Computed values

RuCo3Si8 (space group C2/m), pressurized to 6 GPa | DFT (PBE) | DOS near E_F (about ±0.4 eV) 0.387 states/eV per atom